Calculated properties

formula & space group & functional & near-Fermi-level density of states (DOS, window half-width ≈ 0.2 eV) [states/eV per atom] \\
\hline
ordered Ta$_{0.25}$Nb$_{0.75}$N & Pm & LDA & 0.298 \\